DFT results

- amorphous Si$_{44}$N$_{62}$H$_{26}$ (a model of SiN:H at 20 at.% H concentration), reaction Si-H + HF → Si-F + H2 of one molecule with one Si-H bond, for a single 1.47 Å bond judged typical, the attacked silicon binding hydrogen at 1.47 Å and three nitrogen atoms at 1.74, 1.75 and 1.77 Å, the leaving hydrogen binding 1 Si: r²SCAN on r²SCAN+rVV10 geometries (remark: barely checked against measurements; the glass is a bond-switching model; probably about 0.2 eV too low, to judge by coupled cluster on molecules) transition-state energy (relative to the free gas and the empty glass) 1.35 eV, activation barrier (from the molecule's lowest state beside the bond) 1.97 eV
- SiHI(ads) on hex. MoSi$_2$(10$\bar{1}$1) (Si-term.): rev-vdW-DF2 (remark: the surface itself rearranges; some starts fell apart, so it may be short-lived) shortest bond from adsorbate Si to surface Si 2.37 Å, shortest bond from adsorbate Si to surface Mo 2.50 Å, shortest bond from adsorbate I to surface Si 2.85 Å, Si-H bond length within the adsorbate 1.50 Å, Si-I bond length within the adsorbate 2.66 Å
- amorphous Si$_3$N$_4$ surface with 4.3 NH$_2$ nm⁻² and 4.3 NH nm⁻², Mo(CO)6 adsorbed on a full inhibitor layer of benzenethiol (bound by PhSH + NH2* → C6H5S* + NH3; 3.4 per nm²), surface cell area 1.16 nm², p = 10 Pa: transition-state theory on HSE06-D3(BJ)//r²SCAN+rVV10 (remark: not checked against measurements; one patch of a glass that a learned potential made; the slab has a lower form; with estimated vibrations) log10 of the equilibrium fractional coverage by the intact molecule, ignoring reactions (250 °C) -8.5
- gaseous [Hf(NHMe)4]2: PBE0-D3(BJ) dipole moment 1.40 D, HOMO energy -5.88 eV, calculated HOMO-LUMO gap 5.39 eV, zero-point energy 1132.5 kJ/mol, standard entropy at 298 K 824 J/(mol K), harmonic wavenumber of the strongest infrared band 2973 cm-1
- beta-SiC, point defect In$_{C}$, charge state +2, 3 unpaired electrons: r²SCAN + T-matrix (remark: not checked against measurements; the defect's scattering is probably a little low; a weak resonance can come from the cell's size; leaves out scattering by the defect's spin or reorientation) resonant phonon-scattering frequency 3.0 THz
- clean ruthenium (0001) surface, tricarbonyl(2,3-dimethylbutadiene)ruthenium adsorbed on a full inhibitor layer of butylphosphonic acid (bound by BuPO3H2 → PC4H10O3* + ½ H2; 5.7 per nm²), less one molecule per cell,, surface cell area 1.57 nm², p = 10 Pa: transition-state theory on rev-vdW-DF2//r²SCAN+rVV10 (remark: not checked against measurements; the reference layer relaxed to a lower form; with estimated vibrations) log10 of the equilibrium fractional coverage by the intact molecule, ignoring reactions (250 °C) -11.9
- gaseous GeClI, name: chloroiodogermylene: PBE0-D3(BJ)//ωB97X-D3(BJ) vertical ionization energy 9.44 eV
- isolated B⁰–Tc⁰ atom pair, CM-frame energies, classical scattering off the repulsive wall of the lowest electronic state found: scalar-relativistic r²SCAN (remark: not checked against measurements) momentum-transfer cross section (at 100 eV) 2.31 Å², momentum-transfer cross section (at 300 eV) 1.33 Å², momentum-transfer cross section (at 1000 eV) 0.610 Å², momentum-transfer cross section (at 3000 eV) 0.263 Å²